{"formula": "bilayer of a-HfO2 on top of a-In2O3", "case": "O atom (bonded to 1 H at 0.97 Å and 2 In at 2.09 to 2.18 Å; bonded to the added H; 2.7 Å into the amorphous In2O3 from the interface) at interstitial H (charge +1; 2.1 Å into the amorphous In2O3 from the interface) in a stack", "xc": "HSE06 ΔSCF", "remark": "atoms' shifts narrowly missed their lab check; one small model of the interface", "O 1s BE shift vs. the same atom without the defect [eV]": 1.85}
{"formula": "β-Si3N4(0001) with 6.0 NH2/nm² and 6.0 NH/nm²", "case": "band of the rock of CH3 bonded to N (mixed with the antisymmetric N-C stretch of CH3 bonded to N; the 2nd highest in wavenumber of 3 such; 2 modes per cell) at the reacting site after the step N-H* + HfCp(NMe2)3 → N-Hf(C5H5)(NMe2)2* + HNMe2, A_cell = 1.5 nm²", "xc": "r2SCAN+rVV10", "remark": "the product may have lower forms", "participation of the named motion in the band [%]": 78}
{"formula": "α-Al2O3", "sg": "R-3c", "case": "Ag on Al's site, charge 0, spin 1, about C3 symmetry, nucleus: O with 3 Al at 1.84 to 1.99 Å and 1 Ag at 2.13 Å, 2.13 Å from the atom with the most spin, mean of 3 alike", "xc": "DD-PBE0 on HSE06 geometries", "¹⁷O isotropic hyperfine coupling constant [MHz]": -30.9, "¹⁷O anisotropic HFCC A_aniso (A∥ = A_iso + 2A_aniso) [MHz]": -16.4, "nuclear quadrupole coupling constant of ¹⁷O [MHz]": 2.80, "atomic spin population (Voronoi partitioning) [electrons]": 0.178}
{"formula": "the reaction ZrCpCl3* + AlI2* → ZrCpCl2* + AlClI2* on Al-terminated D023-ZrAl3(110)", "xc": "optB88-vdW//rev-vdW-DF2", "remark": "this method puts whole depositions too far uphill", "ΔE of reaction with adsorbates at infinite separation [eV]": -0.40}